Calculated properties

Crystal  Symmetry  Method  4d-projected electron count per Nb site in the occupied bands  Centre of gravity of the occupied Nb 4d states with respect to the top of the valence band [eV]  2p-projected electron count per O site in the occupied bands  Centre of gravity of the occupied O 2p states with respect to the top of the valence band [eV]
LiNbO3  P21/c  r²SCAN  2.5  -3.35  4.9  -1.94